Calculated properties

CH3NC(CH3)O on Ru(10-15) was studied in rev-vdW-DF2 (remark: this method missed its lab check), where its formation energy (against CH4(g), NH3(g), H2O(g) and H2(g)) equals 1.10 eV.
MoBr adsorbed on Mo(321) was studied in RPBE//rev-vdW-DF2 (remark: the same calculation in rev-vdW-DF2 missed its lab check; some starts fell apart, so it may be short-lived), where its formation energy (against Mo(s), HBr(g) and H2(g)) equals -1.65 eV.